Calculated properties

transition-state theory on rev-vdW-DF2//r²SCAN+rVV10 predicts that the reaction O-SbCl2* + Sb(SiMe3)3 → O-SbCl(Sb(SiMe3)2)* + SiMe3Cl (ligand swap with a co-reactant; following O-H* + SbCl3 → O-SbCl2* + HCl; the grafted Sb is bonded to one O of the surface) on low-cristobalite SiO₂(101) with 4.9 single silanol groups per square nanometre (surface cell area 1.63 nm²) (remark: not checked against measurements) has a log₁₀ of the first-order rate constant for reaction from the adsorbed state, in s⁻¹, at 100 °C of 1.5, a log₁₀ of the first-order rate constant for reaction from the adsorbed state, in s⁻¹, at 200 °C of 3.8, a log₁₀ of the first-order rate constant for reaction from the adsorbed state, in s⁻¹, at 300 °C of 5.4 and a log₁₀ of the first-order rate constant for reaction from the adsorbed state, in s⁻¹, at 400 °C of 6.4.